DFT results

DFT (r2SCAN) predicts that Ge2TcO6 in P2_1/c has a bulk modulus of 243 GPa.
G0W0 with the Bethe-Salpeter equation (from r2SCAN) predicts that Rb4NaGeO3N2H3 in P-1 has a calculated optical gap by G0W0 and the Bethe-Salpeter equation of 3.75 eV, an energy of the lowest direct exciton by G0W0 and the Bethe-Salpeter equation of 3.75 eV and a calculated binding energy of the exciton that the optical gap counts of 0.76 eV.
DFT (r2SCAN) gives Na2SnOsO6 in P21/c a calculated band gap of 0.00 eV.
DFT (r2SCAN) gives IrCo3Zn2S8 in P-43m a density of 5.52 g/cm³, an energy above competing phases of 23 meV/atom and a cohesive energy of 4.06 eV/atom.
DFT (r2SCAN) predicts that TiCo5Bi in P63mc has a largest atomic moment of 1.88 μB, a magnetisation of 0.85 T and a size of the spin polarisation at Fermi level of 52 %.
hybrid DFT (HSE06) predicts that Ac3MgAgAs4 in R3m has a calculated band gap of 0.48 eV.
DFT (r2SCAN) gives BaBe5P4 in I-4 a density of 3.31 g/cm³, an energy above competing phases of 29 meV/atom and a cohesive energy of 4.02 eV/atom.
DFT (r2SCAN) gives Ga7B3 in Im-3 a calculated band gap of 0.00 eV.
r2SCAN+rVV10 gives NiTe2 in Pa-3 a magnetic moment of 0.00 μB per atom.
r2SCAN+rVV10 predicts that Sn2VO4F in P21/c has a volume of 13.3 Å³ per atom.
r2SCAN with spin-orbit coupling gives orthorhombic MnCaO3 a weak moment per magnetic atom of 0.075 μB and a canting angle of 1.50 °.
DFT (r2SCAN) gives CdTi3C2 in R-3m a formation energy of -0.76 eV per atom.